DFT results

Calculations on an O vacancy with added 2 F near the interface of amorphous SiO2 on amorphous InGaZnO4 (3.1 Å into the amorphous InGaZnO4 from interface 2) with HISS (remark: one site in one model; a lower structure may be missing; not checked against measurements) yield a −ΔE for the capture of 2 free F atoms, E$_F$ at the VBM of a-InGaZnO$_4$ of 3.57 eV and an E$_b$ relative to 2 free F atoms (positive if bound), E$_F$ at midgap of a-InGaZnO$_4$ of 7.12 eV.
With HSE06, we obtain for an O vacancy with added 2 F near the interface of amorphous HfO2 on amorphous In3GaZn2O8 (0.0 Å into the amorphous HfO2 from interface 2) (remark: one site in one model; includes a wider rearrangement of the stack; a lower structure may be missing; not checked against measurements) a binding energy of 2 F relative to free atoms (positive = bound), in charge state +2 before and after of 5.22 eV, a −ΔE for the capture of 2 free F atoms, E$_F$ at the VBM of a-In$_3$GaZn$_2$O$_8$ of 5.22 eV, an E$_b$ relative to 2 free F atoms (positive if bound), E$_F$ at midgap of a-In$_3$GaZn$_2$O$_8$ of 6.21 eV and a total energy gain from adding 2 free F atoms, with the Fermi level at the bottom of the conduction band of amorphous In$_3$GaZn$_2$O$_8$ of 8.47 eV.
With HSE06, we obtain for O-deficient site (V_O) with 2 F added, close to the a-Al$_2$O$_3$/a-InGaZnO$_4$ interface (1.2 angstroms inside the Al$_2$O$_3$ (amorphous) from interface 1) (remark: one site in one model; includes a wider rearrangement of the stack; a lower structure may be missing; not checked against measurements) a −ΔE for the capture of 2 free F atoms, E$_F$ at the VBM of a-InGaZnO$_4$ of 2.93 eV, an E$_b$ relative to 2 free F atoms (positive if bound), E$_F$ at midgap of a-InGaZnO$_4$ of 5.56 eV and a total energy gain from adding 2 free F atoms, with the Fermi level at the bottom of the conduction band of amorphous InGaZnO$_4$ of 8.18 eV.
With r2SCAN, we obtain for O-deficient site (V_O) with 2 F added, close to the a-HfO$_2$/a-In$_2$O$_3$ interface (1.0 angstroms inside the HfO$_2$ (amorphous) from interface 1) (remark: one site in one model; a lower structure may be missing; not checked against measurements) a −ΔE for the capture of 2 free F atoms, E$_F$ at the VBM of a-In$_2$O$_3$ of 6.75 eV, an E$_b$ relative to 2 free F atoms (positive if bound), E$_F$ at midgap of a-In$_2$O$_3$ of 7.88 eV and a total energy gain from adding 2 free F atoms, with the Fermi level at the bottom of the conduction band of amorphous In$_2$O$_3$ of 9.00 eV.